Computed values

Formula & Symmetry & Theory & Largest atomic moment [μB] & Magnetisation [T] & Size of the spin polarisation at Fermi level [%] & Lead of parallel spins over the best other order [meV per magnetic atom] \\
\hline
MnPtBi & F-43m & DFT (PBE) & 4.01 & 0.73 & 27 & 107 \\